First-principles data

[r2SCAN+rVV10] InTlO2Cl2 in P2_1/m, no. 11: ΔH_f = -1.30 eV per atom
[DFT-PBE] Pb3Ba in Pm-3m, no. 221: ΔH_f = -0.37 eV per atom; vs measured: Pb3Ba (R-3m): formation enthalpy = -42 kcal/mol (298 K)
[DFT-r2SCAN] Ta2TlRbO6 in Imma, no. 74: ΔH_f = -2.66 eV per atom
[DFT-r2SCAN] RuMoSi in Pnma, no. 62: ΔH_f = -0.40 eV per atom
[DFT-PBE] face-centered cubic Pb: ΔH_f = 0.00 eV per atom
[DFT-r2SCAN] Ir2ScEr in Fm-3m, no. 225: ΔH_f = -1.02 eV per atom
[DFT-r2SCAN] In2Ge3Te3O18 in P321, no. 150: ΔH_f = -1.42 eV per atom
[DFT-PBEsol] Rh4La3Ge4 in I4/mmm, no. 139: ΔH_f = -0.90 eV per atom
[DFT-r2SCAN] PtLi2H6 in Fm-3m, no. 225: ΔH_f = -0.42 eV per atom
[r2SCAN+rVV10] CsSiHS in P2_1/m, no. 11: ΔH_f = -0.77 eV per atom
[DFT-PBE] Zn2Ca3Li3P2 in R3m, no. 160: ΔH_f = -0.67 eV per atom
[DFT-r2SCAN] PtIn6Ge2O9 in Fm-3m: ΔH_f = -1.63 eV per atom
[DFT-r2SCAN] WLaN3 in R3c, no. 161: ΔH_f = -1.22 eV per atom
[DFT-r2SCAN] CaPb2 in I41/amd: ΔH_f = -0.46 eV per atom
[DFT (LDA)] Cu2NbP2 in P-3m1, no. 164: ΔH_f = -0.38 eV per atom
[r2SCAN+rVV10] face-centered cubic Au: ΔH_f = 0.00 eV per atom
[DFT-PBE] BaCuAu in P-6m2: ΔH_f = -0.46 eV per atom
[DFT-r2SCAN] Ni4SiP in Pmn21: ΔH_f = -0.49 eV per atom
[DFT-PBE] LiPt in P-6m2: ΔH_f = -0.61 eV per atom
[DFT-PBE] In2Pt3 in P6_3/mmc, no. 194: ΔH_f = -0.48 eV per atom
[DFT-r2SCAN] Mg3Dy in Fm-3m, no. 225: ΔH_f = -0.10 eV per atom
[DFT-r2SCAN] Li2Sr2Ta3O10 in I4/mmm: ΔH_f = -3.08 eV per atom
[HSE06+D3] GaCl in C2/m, no. 12: ΔH_f = -0.84 eV per atom
[DFT-r2SCAN] Al2CaO4 in P2/m, no. 10: ΔH_f = -3.23 eV per atom; vs measured: Al2CaO4 (orthorhombic): formation enthalpy = -2326 kJ/mol
[rev-vdW-DF2] K2Tl2OBr2 in I4/mmm: ΔH_f = -1.15 eV per atom
[DFT-r2SCAN] ThLuAsTe2 in Cmcm, no. 63: ΔH_f = -1.48 eV per atom
[r2SCAN+rVV10] Ag2BeBr4 in Fd-3m: ΔH_f = -0.69 eV per atom
[r2SCAN+rVV10] Ti5Rh4Pb2 in I4/mmm: ΔH_f = -0.52 eV per atom
[DFT-r2SCAN] Cu2HfSi2 in I4/mmm, no. 139: ΔH_f = -0.40 eV per atom
[DFT-r2SCAN] Sn2PtRuTa2 in P-4m2, no. 115: ΔH_f = -0.47 eV per atom
[vdW-DF-cx] WTl2Se4 in C222, no. 21: ΔH_f = -0.25 eV per atom
[DFT-r2SCAN] TlHf in P-3m1, no. 164: ΔH_f = 0.09 eV per atom